{"compound": "MgO", "space_group": "Fm-3m", "system": "P on O's site, net spin 2 μB at charge +1 and 1 μB at charge 0", "method": "HSE06", "remark": "such values missed their lab check", "emission width at 0 K (hole capture at charge 0) [eV]": 0.58}
{"compound": "cubic C", "space_group": "Fd-3m", "system": "substitutional S solute on the C site at a coherent (111) twin boundary, defect charge of 0", "method": "r²SCAN", "Bader charge of S (on the site nearest the fault plane) [e]": 0.57, "distance from S to its nearest atom (on the site nearest the fault plane) [Å]": 1.657, "Bader charge of S (far from the fault) [e]": 0.65, "distance from S to its nearest atom (far from the fault) [Å]": 1.721, "relaxation volume (far from the fault) [Å³]": 8.5}
{"compound": "Mo–La pair (neutral atoms, isolated)", "system": "lowest state identified, atoms colliding head-on, vs. initial relative kinetic energy", "method": "scalar-relativistic MP2", "remark": "not checked against measurements", "distance of closest approach (at 30 eV) [Å]": 1.449, "distance of closest approach (at 100 eV) [Å]": 1.208, "distance of closest approach (at 1000 eV) [Å]": 0.712, "distance of closest approach (at 3000 eV) [Å]": 0.514}
{"compound": "fluorite CaF2", "system": "Hf atom occupying a Ca lattice site", "method": "HSE06", "distance from the Hf atom to its nearest neighbour, F (charge -1) [Å]": 2.13, "displacement of the Hf atom from the lattice site (charge -1) [Å]": 0.44, "distance from the Hf atom to its nearest neighbour, F (charge -2) [Å]": 2.28, "displacement of the Hf atom from the lattice site (charge -2) [Å]": 0.45}